Computed values

1. monoclinic OsSbS [P2_1/c, No. 14]: PET-OMAD-S (machine-learned potential) (remark: without LO-TO splitting) top optical phonon 437 cm⁻¹
2. tetragonal ScRu2GeP [I4mm, No. 107], lattice fixed to that of LaRu2GeP: DFT-HSE06 (remark: without LO-TO splitting) top optical phonon 345 cm⁻¹